formula & space group & system & method & remark & E$_m$(V_Al) along the lowest-barrier path (HSE06) [eV] \\
\hline
wurtzite AlN & P63mc & ion: Al, by: vacancy, directions: 1 & a search for hops corrected in HSE06 (with a learned potential, which alone relaxed some or all structures) & here with no correction for the supercell's size & 2.45 \\